Calculated properties

* yttrium scandate (space group Pnma), Te(Sc), 1 in 8: PBEsol (remark: doubtful: the cell may not be fully relaxed) maximum site-projected spin moment 0.190 Bohr magnetons
* Au2GaSn2 (space group Cmc2_1), (010) surface, 13.0 Å film: r2SCAN+SOC (remark: doubtful: it includes the strain energy of another functional's geometry) surface energy σ 0.7 J/m^2
* stannite Cu2HgSiTe4 (space group I-42m), Re substituting for Hg, 1 in 5: optB88-vdW theoretical width of the largest electronic gap close to EF 0.217 eV, theoretical E_LUMO − E_HOMO 0.000 eV
* TiTaCo2Al4 (space group P4mm), Hf(Ta), 1 in 4: r²SCAN substitution energy E_sub -0.3 eV
* PdNiAuIn2 (space group P3m1): r²SCAN lattice parameter a 4.363 Å, lattice parameter c 5.452 Å, volumetric mass density 10.93 g cm⁻³, mean nearest-neighbor separation 2.646 Å, average bond length from Au to its 11 closest atoms 2.865 Å
* L12-ordered AgCu3, (111) surface, 4.3 Å film: HSE06 (remark: doubtful) work function Φ 4.7 eV
* GaAlBN3 (space group Cmc21), neutral N interstitial, 24-atom cell: r²SCAN total magnetic moment per cell 1 Bohr magnetons, maximum site-projected spin moment 0.244 Bohr magnetons
* Ta3WRu2, thin (101)-oriented layer, about 9 Å thick ({310} on the underlying cubic axes), with Co for the outermost Ru: HSE06 magnetic moment per atom 0.1 Bohr magnetons per atom
* Hf4Zr3Ti (space group Pmn2_1): PBEsol theoretical electronic band gap 0.0 eV
* In4PAs3 (space group Cm), (010) surface, 8.5 Å film: LDA theoretical electronic band gap 0.9 eV
* 1T-HfTe2 (space group P-3m1), Ir substituting for Hf, 1 in 9: PET-OMat-S (machine-learned potential) (remark: doubtful: it includes the strain energy of another functional's geometry) substitution energy E_sub 2.3 eV
* RbSnBi (space group P63mc), Al substituting for Sn, 1 in 8: r2SCAN+rVV10 substitution energy E_sub 0.8 eV
* PtAu2Cu3 (space group C2/m), Pt(Au)^{0} (site 2 of 3), 36-atom cell: rev-vdW-DF2 DOS within ~0.4 eV of EF 0.332 states/eV per atom
* Ti2WTa2C5 (space group R3m), C(i)^{0}, 40-atom cell: PBEsol DOS within ~0.4 eV of EF 0.269 states/eV per atom
* Ba2CaAu (space group P4mm), Zr(Ba) (9-fold site), 1 in 16: HSE06 DOS within ~0.4 eV of EF 0.832 states/eV per atom
* Y8ZnAs3Te4 (space group R-3m): r²SCAN DOS within ~0.4 eV of EF 0.386 states/eV per atom
* γ-InSe (space group R3m), Ni substituting for In (site 2 of 2), 1 in 14: LDA (remark: doubtful: it includes the strain energy of another functional's geometry) substitution energy E_sub 2.2 eV
* AgTeF6 (space group Fm-3m), V(Ag)^{0}, 32-atom cell: r2SCAN-L DOS within ~0.4 eV of EF 0.197 states/eV per atom
* CaEuFe4Si4 (space group Cmmm): PET-OMat-S (machine-learned potential) B0 93 GPa
* Ti2W (space group I4/mmm), (110) surface, 9.0 Å film: HSE06 DOS within ~0.2 eV of EF 0.792 states/eV per atom
* Mg4HfAg5 (space group P4/mmm): SevenNet-l3i5 (machine-learned potential) Hill-averaged shear modulus GH 18.07 GPa, polycrystalline Young's modulus (Hill) 50.11 GPa, elastic stiffness coefficient c11 86.02 GPa, elastic stiffness coefficient c12 68.74 GPa, elastic stiffness coefficient c13 67.88 GPa, elastic stiffness coefficient c33 83.01 GPa
* SrMg4 (space group I4/m), (101) surface, 12.8 Å film: vdW-DF-cx (remark: doubtful: it includes the strain energy of another functional's geometry) surface energy σ 0.9 J/m^2
* PtAu3 (space group Pmm2), Co(Pt), 1 in 8: r²SCAN DOS within ~0.4 eV of EF 0.394 states/eV per atom, degree of spin polarisation around EF -7.20 %, total magnetic moment per cell 2.091 Bohr magnetons, maximum site-projected spin moment 2.113 Bohr magnetons
* Mo2BC (space group Cmcm), N substituting for C, 1 in 8: PBEsol DOS within ~0.4 eV of EF 0.385 states/eV per atom
* Sn2Ge4Te7 (space group R-3m), Si(Ge) (site 2 of 2), 1 in 16: LDA DOS within ~0.4 eV of EF 0.438 states/eV per atom
* RuNiCu8Al2 (space group P3m1): r²SCAN lattice parameter a 4.078 Å, lattice parameter c 9.980 Å
* Sr3CoC3N3 (space group P6_3/m), (0001) surface, 5.3 Å film: PET-OMat-S (machine-learned potential) surface energy σ 0.4 J/m^2
* NaSO4 (space group P-1), (001) surface, 5.8 Å film: LDA (remark: doubtful: it includes the strain energy of another functional's geometry) surface energy σ 0.4 J/m^2
* GaAl5GeBN8 (space group P1), close pair: r²SCAN shortest Ge–Ge distance 2.726 Å
* Zr3CoSi3 (space group C2/m), V(Zr)^{0} (10-fold site), 42-atom cell: BEEF-vdW DOS within ~0.4 eV of EF 0.560 states/eV per atom
* W2C (space group P-31m), (11-20) surface, 10.4 Å film: r2SCAN+SOC DOS within ~0.2 eV of EF 0.574 states/eV per atom
* Ca3WN3 (space group P63/m), O substituting for N, 1 in 12: r²SCAN lattice parameter a 7.543 Å, lattice parameter c 5.112 Å, average distance from the dopant site to its nearest neighbor 2.110 Å, lattice volume change on a per-atom basis 1.447 %